optB88-vdW//rev-vdW-DF2 gives HCO adsorbed on Mo(110) with a precoverage of 3.6 PF$_{3}$ nm⁻² (periodic surface cell of 1.12 square nanometres) (remark: the same calculation in rev-vdW-DF2 missed its lab check on clean surfaces) a formation energy relative to CH$_{4}$(g), H$_{2}$O(g) and H$_{2}$(g) of 0.11 eV and a change in adsorbate binding energy from the clean surface (positive = weakened, negative = strengthened) of -0.04 eV.

HSE06 on r²SCAN geometries predicts that an O atom (bonded to 3 In at 2.07 to 2.08 Å) in amorphous In-Zn oxide (In:Zn = 5:1) (defect-free, quenched sample 6) (remark: such values missed their lab check; a learned potential made the glass) has a ¹⁷O quadrupole coupling constant (C_Q) of 5.88 MHz.

GGA-PBEsol predicts that randomly distributed Mo_Ni substitutional defects in Ni1 Si1 [Pnma, #62] (c = 6.2/100 per lattice site, or 12% relative to Ni sites only) (remark: a cell changed shape, which a film might not allow) has a closest Mo···Mo contact of 2.51 Å, a minimum Mo–Ni nearest-neighbor distance of 2.61 Å, a minimum Mo–Si nearest-neighbor distance of 2.35 Å, a closest Ni···Ni contact of 2.50 Å, a minimum Ni–Si nearest-neighbor distance of 2.20 Å and a closest Si···Si contact of 2.41 Å.

RPBE ΔSCF on r²SCAN+rVV10 geometries predicts that a C atom (in C4CrO4; bonded to O and Cr, and to 2 Ir of the surface) of reacted Cr(CO)6 (split into C4CrO4 (on Ir), CO2 (with O from the slab, with no bond to the surface) and CO (on Ir)) on Ir(111), with a quarter layer of O in fcc hollows (2×2) (coverage 0.98 per nm²) (remark: not checked against measurements; other products may be lower) has a C 1s CLS with the bare substrate's work function added, vs. gaseous Cr(CO)$_{6}$ (C site bonded to O and Cr) of -2.16 eV.

r²SCAN ΔSCF on r²SCAN+rVV10 geometries gives a surface Ti atom (bonded to 5 N, and to O and Al of the adsorbate; 0.1 Å below the adsorbate-free surface's top heavy atom) beside the adsorbed product of the step AlMe2(OiPr) → AlMe(OiPr)* + Me* on bare TiN(100) surface (surface concentration Γ = 0.86 nm⁻²) (remark: its lab check passed, but had no case like this; the program warned about the relaxation's electronic state; its calibration, in a metal, may not carry over; the product may have lower forms) an E$_{B}$(Ti 2p3/2) (E$_{F}$ = 0, calibrated to one experimental line) of 454.50 eV.

r²SCAN+rVV10 gives fluorinated anatase TiO$_{2}$(001) (4.7 nm⁻² terminal F) after O→F exchange of 4.7 O nm⁻², 2 F per O (in-plane supercell area: 1.28 nm2) (remark: a rebuilt layer, which a real surface needn't reach) a VBM of the upper half of the slab vs. vacuum of -9.42 eV and a lowest unoccupied state in the upper half of the slab, referenced to the vacuum level of -6.64 eV.

r²SCAN-D4/SMD//B3LYP-D4 predicts that the aqueous cleavage of the Sn-O bond of Sn(CH3)(OH)2-OSn(OH)2CH3 (a cluster model of a tin-oxo resist) by Cl⁻ (3 extra explicit H2O, [etchant] = 1 M, incoming ligand coordinates to the metal first) (remark: this method missed its lab check; the metal has fewer neighbors than in many solids, so may react far more easily than its film; the metal may hold too few waters; ωB97M-V's barriers on metals are below measured ones; forms with a further bridge, which can be much lower, were left out) has a ΔG‡ at 25 °C (maximum rise in G from the reactants or any prior minimum) of 28.0 kJ mol⁻¹ and a log10 of the per-bond transition state theory rate in s⁻¹ at 25 °C in 1 M etchant of 7.9.

r²SCAN ΔSCF on r²SCAN+rVV10 geometries gives a Cl atom (bonded to W, and to Co of the surface) of intact adsorbed WCl5 on clean Co(0001) (surface concentration Γ = 1.19 nm⁻²) (remark: not checked against measurements) a ΔBE(Cl 2p3/2) vs. Cl bonded to H in HCl(g) (adsorbate-free surface work function Φ added) of -3.60 eV, a Cl 2p3/2 BE shift, initial-state part (adsorbate-free surface WF added, reference: Cl bonded to H in gas-phase HCl) of 0.65 eV and a Cl 2p3/2 BE shift due to final-state effects, referenced to Cl bound to H in HCl vapor (WF of the adsorbate-free surface added to the BE) of -4.25 eV.

r²SCAN gives an O atom (bonded to 3 In; 1.88 Å from the defect) at interstitial H (charge +1; as a hydroxyl; nearest metals In at 2.4 Å, Zn at 2.5 Å, Zn at 2.6 Å, In at 2.6 Å and In at 2.6 Å) in amorphous mixed oxide of indium, gallium and zinc in the atomic proportions 3:1:1 (remark: such values missed their lab check; a learned potential made the glass) a ¹⁷O quadrupole coupling constant (C_Q) of 5.56 MHz and an EFG asymmetry parameter η of 0.15.

transition-state theory on HSE06-D3(BJ)//r²SCAN+rVV10 with a ωB97M-V cluster correction predicts that the reaction SiH3Cl(g) → SiH2Cl* + H* (dissociative adsorption) at the two atoms of one dimer (bare Ge and bare Ge) on otherwise chlorine-terminated Ge(001) 2x1 surface (2.56 nm² simulation cell) (remark: r2SCAN+rVV10 missed its lab check on barriers) has a log rate (base 10, s⁻¹ per free site) with the gas at 1 Torr as the initial state, at 300 °C of 0.4, a log rate (base 10, s⁻¹ per free site) with the gas at 1 Torr as the initial state, at 400 °C of 0.6, a log rate (base 10, s⁻¹ per free site) with the gas at 1 Torr as the initial state, at 500 °C of 0.8, a log10(k/s⁻¹) from the adsorbed state at 300 °C of 6.2, a log10(k/s⁻¹) from the adsorbed state at 400 °C of 7.1 and a log10(k/s⁻¹) from the adsorbed state at 500 °C of 7.8.

r²SCAN on HSE06 geometries predicts that the S-Si pair (S$_{\mathrm{C}}$–Si$_{\mathrm{C}}$) in C [Fd-3m, #227] (charge -1, spin 1/2, about Cs symmetry, nucleus: C with 3 C at 1.45 to 1.53 Å and 1 S at 1.72 Å, 2.98 Å from the atom with the most spin, mean of 2 alike) (remark: in a test radical the isotropic part was over 25% off the all-electron value) has an A$_{iso}$(¹³C) of 5.65 MHz and an anisotropic ¹³C HFC A$_{aniso}$ (A∥ = A$_{iso}$ + 2A_aniso) of 2.19 MHz.

HSE06 on r²SCAN geometries gives an O atom (bonded to 3 In; 3.56 Å from the defect) at interstitial H (charge -1; as H on metal; nearest metals Zn at 1.9 Å, Ga at 2.0 Å, In at 2.1 Å, In at 3.1 Å and In at 3.1 Å) in amorphous In-Ga-Zn oxide (In:Ga:Zn = 10:1:1) (remark: such values missed their lab check; a learned potential made the glass; usually not the lowest form at this charge) a ¹⁷O quadrupole coupling constant (C_Q) of 5.70 MHz.

r²SCAN on HSE06 geometries predicts that Li on Al's site next to Y on Al's site in wurtzite AlN [P63mc] (charge -1, spin 1/2, about Cs symmetry, nucleus: Al with 4 N at 1.87 to 1.90 Å, 3.09 Å from the atom with the most spin) (remark: the isotropic part lacks core polarization) has an a$_{iso}$(²⁷Al) of 3.41 MHz and a ²⁷Al dipolar hyperfine coupling b (A$_{∥}$ = a$_{iso}$ + 2b) of 0.35 MHz.

PBEsol on HSE06 geometries gives F on O's site next to P on Si's site in ZrSiO4 [I41/amd] (charge -1, spin 1/2, about C1 symmetry, nucleus: P with 3 O at 1.62 to 1.65 Å, part of the defect, 3.06 Å from the atom with the most spin) (remark: this charge is never the stable one; the isotropic part lacks core polarization; in a test radical the isotropic part was over 25% off the all-electron value) a ³¹P Fermi contact hyperfine constant of 240 MHz and a b(³¹P) (A∥ = a + 2b) of 10.4 MHz.

rev-vdW-DF2 gives the reaction Ni(dmap)* → Ni(CH3N(CH3)CH2C(CH3)O)* + H* on Al-terminated Ni2Al3(10-11) (dmap: 1-dimethylamino-2-propoxide) a length of the breaking C-H bond in the transition state of 2.18 Å, an imaginary frequency of the transition state (magnitude, rigid slab) of 205 cm-1, a net Bader charge of the adsorbate at the transition state of -3.01 e and a zero-point vibrational energy correction to the forward reaction barrier of -0.23 eV.

LAK ΔSCF on r²SCAN geometries gives an O atom (of a hydroxyl; neighbours Ga at 1.88 Å (which has 5 O), Zn at 1.90 Å (4 O); H at 0.989 Å; 0.99 Å from the defect) at interstitial H (charge +1; as a hydroxyl; nearest metals Ga at 2.4 Å, Zn at 2.5 Å, Zn at 2.6 Å, Ga at 2.7 Å and Ga at 3.0 Å) in amorphous Ga-Zn oxide (Ga:Zn = 2:1) (remark: a learned potential made the glass; includes a lasting rearrangement of the glass; without the cell's charged background, about 0.2 eV higher per unit of positive charge) a core-electron binding energy shift ΔCEBE of O 1s from the O mean in the defect-free film of 0.49 eV.

r²SCAN+rVV10 gives the band of the Hf-O stretch of O bonded to Hf and Mo (mixed with the Mo-Cl stretch of Cl bonded to Mo; one mode per cell) at the reacting site after the step MoCl5 → MoCl4* + Cl* on bare m-HfO$_{2}$(-111) (slab model with a cell area of 1.3 nm²) (remark: not checked against measurements; the product may have lower forms) an IR intensity per cell with the field normal to the surface of 1.1 km/mol.

r²SCAN+rVV10 predicts that Sn at the Cd position (Sn$_{\mathrm{Cd}}$) in ordered Mg$_{0.75}$Cd$_{0.25}$Te [P-43m, #215] (chemically ordered alloy) has a Bader charge of the Sn atom in charge state +2 of 0.89 e, a Bader charge of the Sn atom in charge state +1 of 0.77 e and a Bader charge of the Sn atom in charge state 0 of 0.71 e.

collision-limit rate theory on r²SCAN-D4//ωB97X-D3(BJ) predicts that the exchange reaction Hf(CH$_{3}$)$_{2}$Cl$_{2}$(g) + Al(CH$_{3}$)$_{3}$(g) → Hf(CH$_{3}$)$_{3}$Cl(g) + Al(CH$_{3}$)$_{2}$Cl(g) (remark: not checked against measurements; no saddle was found, and the real rate may be far lower; a second search found a slower path, over a saddle) has an upper-bound log₁₀[k$_{∞}$(100 °C)/(cm³ molec⁻¹ s⁻¹)] of -13.6, an upper-bound log₁₀[k$_{∞}$(200 °C)/(cm³ molec⁻¹ s⁻¹)] of -12.5, an upper-bound log₁₀[k$_{∞}$(300 °C)/(cm³ molec⁻¹ s⁻¹)] of -11.8 and an upper-bound log₁₀[k$_{∞}$(400 °C)/(cm³ molec⁻¹ s⁻¹)] of -11.3.

PBEsol on rescaled r²SCAN geometries gives an extra O atom in amorphous W50Si20N30 (in one cell, at the most stable site, with nearby atoms W 2.04, W 2.05, W 2.07, W 2.18 Å away, without zero-point energy) (remark: not checked against measurements; a learned potential made the glass) a dissolution energy per atom from gaseous triplet O$_{2}$ at the most stable site of -3.64 eV.

B2GP-PLYP-D3(BJ)//ωB97X-D3(BJ) gives the gas-phase dissociative electron attachment e⁻ + Sb(NEtMe)2(OH) → Sb(NEtMe)2⁻ + OH (remark: not checked against measurements) a thermochemical reaction threshold ΔE(0 K) of 2.60 eV.

r²SCAN predicts that an O vacancy near the interface of orthorhombic Hf$_{0.5}$Zr$_{0.5}$O$_{2}$(100) on amorphous Al$_{2}$O$_{3}$ (1.3 Å into the amorphous Al2O3 from interface 1, total charge +1, reaction: H in the O vacancy → the vacancy + H on a nearby anion) (remark: one path at one site in one model; the end is hardly a minimum; only H's modes are counted; not checked against measurements) has a ZPE correction to E$_{a}$,fwd with ordinary hydrogen (protium) of -0.044 eV, a ΔE$_{ZPE}$‡ (forward, D) of -0.031 eV, a change in reverse barrier height due to zero-point energy, H case of -0.119 eV, a zero-point shift of the backward barrier, ²H of -0.084 eV, a zero-point vibrational energy (ZPVE) correction to the energy of reaction, with H of 0.074 eV and a ZPE(final state) − ZPE(initial state), D isotope of 0.053 eV.

r²SCAN predicts that an O atom (bonded to 2 In and 1 Ga; 3.79 Å from the defect) at an O vacancy holding one H (charge -1; as H on metal; the missing O was bonded to 2 In, 1 Ga and 1 Zn; nearest metals Ga at 1.9 Å, Zn at 2.1 Å, In at 2.2 Å, In at 2.4 Å and In at 3.6 Å) in amorphous mixed oxide of indium, gallium and zinc in the atomic proportions 3:2:1 (remark: such values missed their lab check; a learned potential made the glass; it may ionize in a larger cell; metals trap two of the electrons, and in HSE06 such forms are almost never as stable as charge +1) has a ¹⁷O quadrupole coupling constant (C_Q) of 4.31 MHz and an EFG asymmetry parameter η of 0.66.

r²SCAN+rVV10 gives Mn in an interstitial position (Mn$_{\mathrm{i}}$) in cubic GaSb (remark: the guest may have taken a host atom's site; this charge state isn't settled) a minimum Mn–Ga interatomic distance in charge state -1 of 2.43 Å.

r²SCAN+rVV10 gives the band of the O-H stretch of weakly hydrogen-bonded OH bonded to Hf and Si (one mode per cell) at the reacting site after the step In-O-H* + HfCl4 → In-O-HfCl3* + HCl (earlier: InMe3 binds at O-H and loses Me as CH4, then H2O replaces the grafted group's Me with OH, releasing CH4 (twice)) on α-cristobalite SiO$_{2}$(101) surface with 4.9 single silanol groups per nm² (slab model with a cell area of 1.6 nm²) (remark: such values missed their lab check in r2SCAN+rVV10; the product may have lower forms; rough for a hydrogen-bonded group) an anharmonic wavenumber ν̃_anh (Morse approximation) of 3292 cm-1.

ωB97X-D3(BJ) gives the exchange reaction SiH(CH$_{3}$)$_{3}$(g) + SiH$_{4}$(g) → SiH$_{2}$(CH$_{3}$)$_{2}$(g) + SiH$_{3}$CH$_{3}$(g) a singlet TS entropy relative to isolated reactants (T = 298 K, p = 1 bar) of -146.9 J/(mol K) and a zero-point energy of the singlet transition state relative to the separated reactants of 11.1 kJ mol⁻¹.

rev-vdW-DF2 predicts that gaseous Fe(C7H7O2)2 (C7H7O2 has SMILES COC([O-])=C1C=CC=C1) (from the crystal structure (C2/c, Z = 4, primitive cell)) has a dipole moment μ of 2.53 D and a mean Fe–C bond distance of 2.037 Å.

HSE06 on r²SCAN geometries gives an In atom (bonded to 6 O; 3.53 Å from the defect) at interstitial H (charge -1; as a hydroxyl; nearest metals In at 2.4 Å, In at 2.7 Å, In at 2.7 Å, In at 2.8 Å and Zn at 2.8 Å) in In-Zn-O in the amorphous phase (In:Zn at. ratio 2:1) (remark: such values missed their lab check, which had only other elements; a learned potential made the glass; the structure isn't a minimum in HSE06; it may ionize in a larger cell; metals trap two of the electrons, and in HSE06 such forms are almost never as stable as charge +1) an indium-115 quadrupolar coupling C_Q of 317 MHz.

RPBE predicts that Al substituting for Cu at the Σ5 (310)[001] symmetric tilt grain boundary in fcc Cu (one Al atom per 0.20 nm² of boundary, pulled along its normal at 0 K with the lateral lattice held, 40-site bicrystal 3.6 Å across at its narrowest with boundaries 12 Å apart, strain counted from the clean bicrystal's length, tension positive) (remark: not fully relaxed) has a normal stress under 16.5% tensile strain of 9.1 GPa, a normal stress under 18% tensile strain of 9.0 GPa, a normal stress under 21% tensile strain of 9.0 GPa and a normal stress under 24% tensile strain of 8.6 GPa.

r²SCAN on r²SCAN+rVV10 geometries predicts that the reaction Hf-O + CH3OH → Hf-OCH3 + H-O of one molecule with one Hf-O bond in HfSiO$_{4}$ glass (one site selected for low TS energy, d(Hf–O) = 2 Å, ∠Hf–O–Si = 164°, attacked Hf with 6 O neighbors, leaving O with 1 Si and 1 Hf) (remark: the same calculation in r2SCAN+rVV10 missed its lab check on reaction energies; a learned potential made the glass; other bonds change too; the search is unsure in glasses with a metal) has an E(product) − E(empty glass) − E(free molecule) of -0.62 eV.

r²SCAN gives a single interstitial Y atom in a-Ir$_{45}$Ta$_{55}$ (optimized from starting points in the largest free-volume pockets, avg. over sites) (remark: a learned potential made the glass) a Q$_{B}$(Y) at the TS of the lowest-E$_{a}$ hop of 1.45 e, a Bader volume of Y at the saddle point of the lowest-barrier hop of 14.0 Å3, a m_Y at the transition state (TS) of the lowest-barrier hop of 0 μ_B and a distance from Y to its nearest atom at the easiest hop's saddle of 2.64 Å.

r²SCAN gives ZrO$_{2}$ (orthorhombic, Pca21, polar) with 3.12% of the anions replaced by N and 3.12% by H (Zr$_{32}$O$_{60}$N$_{2}$H$_{2}$ cell, zero applied stress, homogeneous P reversal with polar → spacer and spacer → polar layer transformation) (remark: not checked against measurements) a ferroelectric switching energy barrier of 50.7 meV per formula unit, a ΔE(reversed − initial), same dopant site occupancy of 36.8 meV per formula unit and a spontaneous polarization P$_{s}$ (half the switched charge along c) of 49.3 μC/cm².